When neutral interstitial O in Ca$_4$Pd$_2$N (I4/mmm) (35-atom cell, from the pure elements) is calculated with HSE06 (remark: doubtful: it includes the strain energy of another functional's geometry), the defect formation energy is -3.6 eV.
We ran HSE06 on a neutral missing P atom in SrCoZnP (P4/nmm) (32-atom cell, from the pure elements) (remark: doubtful: it includes the strain energy of another functional's geometry) and found that its defect formation energy is 3.2 eV.
We ran r2SCAN on a neutral missing Si atom (site 9 of 9) in ordered Sn$_{0.25}$Si$_{0.75}$ (Pm) (24-atom cell, Si-rich) and found that its defect formation energy is 0.9 eV.
When a neutral missing Ba atom in BaRhPtIn$_2$ (P4/nmm) (30-atom cell, from the pure elements) is calculated with LDA (remark: doubtful: it includes the strain energy of another functional's geometry), the defect formation energy is 4.4 eV.
We ran r²SCAN+D3(BJ) on a neutral Sb vacancy in AuSnSb (P3m1) (27-atom cell, from the pure elements) (remark: doubtful: it includes the strain energy of another functional's geometry) and found that its defect formation energy is 1.1 eV.
When a neutral missing Ba atom in BaSrPdAg (F-43m) (32-atom cell, from the pure elements) is calculated with rev-vdW-DF2, the defect formation energy is 1.9 eV.
We ran SevenNet-l3i5 (machine-learned potential) on a neutral missing Cr atom in Ti$_2$CrRh (P4/mmm) (32-atom cell, from the pure elements) and found that its defect formation energy is 1.4 eV.
We ran PET-OMAD-S (machine-learned potential) on a neutral Te vacancy (site 1 of 6) in Mg2Zn5STe6 (R3m) (42-atom cell, from the pure elements) and found that its defect formation energy is 2.5 eV.
When a neutral La-on-Y antisite in LaYGaAl (F-43m) (32-atom cell, from the pure elements) is calculated with MS0 (remark: doubtful: it includes the strain energy of another functional's geometry), the defect formation energy is 0.2 eV.
When a neutral missing Y atom (14-fold site) in Y$_5$Ru$_4$Ga (P4/mmm) (40-atom cell, from the pure elements) is calculated with MACE-MPA-0 (machine-learned potential) (remark: doubtful: a label or description may not fit the structure that was computed), the defect formation energy is 3.0 eV.
When a neutral missing Se atom (site 1 of 4) in KLaSiSe$_4$ (P2$_1$) (28-atom cell, from the pure elements) is calculated with r2SCAN, the defect formation energy is 2.4 eV.
We ran optPBE-vdW on neutral interstitial H in Cd$_2$Zn$_5$S$_7$ (R3m) (42-atom cell, from the pure elements) (remark: doubtful: it includes the strain energy of another functional's geometry) and found that its defect formation energy is 2.3 eV.
When a neutral O interstitial in Pt4Ni (I4/m) (30-atom cell, Pt-rich) is calculated with PBEsol, the defect formation energy is 2.3 eV.
When a neutral Te-on-W antisite (site 2 of 2) in W2CrSe4Te2 (P3m1) (36-atom cell, from the pure elements) is calculated with SCAN (remark: doubtful: it includes the strain energy of another functional's geometry), the defect formation energy is 4.2 eV.
When a neutral Co vacancy in MoCoNi2 (I4/mmm) (36-atom cell, from the pure elements) is calculated with HSE06 (remark: doubtful: it includes the strain energy of another functional's geometry), the defect formation energy is 0.5 eV.
We ran rVV10 on neutral interstitial H in Pb$_2$Bi$_2$S$_3$Po$_2$ (P-3m1) (36-atom cell, from the pure elements) (remark: doubtful: the cell's symmetry or starting geometry may have kept it from a lower structure) and found that its defect formation energy is 1.9 eV.
We ran rev-vdW-DF2 on a neutral missing Ge atom (site 4 of 4) in Sn$_3$Ge$_4$Si$_5$ (P1) (24-atom cell, from the pure elements) (remark: doubtful: it includes the strain energy of another functional's geometry) and found that its defect formation energy is 1.0 eV.
When a neutral W-on-Ta antisite defect (next to 1 Nb, 3 Ta and 4 W) in ordered Ta$_{0.6}$Nb$_{0.4}$W (P2/m) (40-atom cell, from the pure elements) is calculated with HSE06 (remark: doubtful: it includes the strain energy of another functional's geometry), the defect formation energy is -0.2 eV.
We ran r²SCAN+D3(BJ)-ATM on a neutral Ta-on-Nb antisite (site 2 of 4) in Ta3Nb5P8 (Amm2) (32-atom cell, from the pure elements) and found that its defect formation energy is 0.2 eV.
When a neutral As self-interstitial in As$_{10}$Te$_3$ (R-3m) (52-atom cell, As-rich) is calculated with rVV10, the defect formation energy is 2.4 eV.
We ran optB88-vdW on a neutral Rh-on-Mg antisite defect in Mg$_3$Y$_3$RhCuZn (P3) (27-atom cell, from the pure elements) (remark: doubtful: it includes the strain energy of another functional's geometry) and found that its defect formation energy is -0.6 eV.
We ran PET-OMat-S (machine-learned potential) on a neutral missing Hf atom in HfZrS$_2$Se$_2$ (P2$_1$/m) (24-atom cell, from the pure elements) (remark: doubtful: it includes the strain energy of another functional's geometry) and found that its defect formation energy is 5.9 eV.
We ran HSE06 on a neutral missing Ga atom (12-fold site) in AgGa$_6$ (P4/mmm) (28-atom cell, Ga-rich) (remark: doubtful: it includes the strain energy of another functional's geometry) and found that its defect formation energy is 0.1 eV.
We ran HSE06 on a neutral Sr vacancy in SrRh2P2 (P3221) (30-atom cell, from the pure elements) (remark: doubtful: it includes the strain energy of another functional's geometry) and found that its defect formation energy is 4.0 eV.